Computed values

DFT-r2SCAN predicts that Ba3Cu2Sn4 [C2/m] has an E_f of -0.6 eV/atom.
DFT-r2SCAN predicts that La1 P1 S1 [Pnma] has an E_f of -1.8 eV/atom.
r2SCAN+rVV10 gives Br6 In2 Pb1 Tl2 [C2/m] an E_f of -0.8 eV/atom.
DFT-r2SCAN predicts that Ag2 Ga1 Y8 [C2/m] has an E_f of -0.2 eV/atom.
r2SCAN+rVV10 predicts that MnTa2S5 [Cmcm] has an E_f of -1.1 eV/atom.
r2SCAN+rVV10 gives ZrW2O8 [P-3m1] an E_f of -2.7 eV/atom.
DFT-r2SCAN predicts that CrCo5Pt6 [Immm] has an E_f of -0.2 eV/atom.
r2SCAN+rVV10 gives Au1 Cl6 Na3 [P2₁/c] an E_f of -1.5 eV/atom.